Calculated properties

| Compound | Space group | Functional | Bulk modulus B0 [GPa] |
|---|---|---|---|
| La8Cu3O16 | P1 | DFT (r2SCAN) | 145 |
| WFeCa2O6 | P1 | r2SCAN+U | 124 |
| InBiSr2S5 | Cmc21 | r2SCAN+rVV10 | 50 |
| GaCr4 | I4/m | DFT (r2SCAN) | 107 |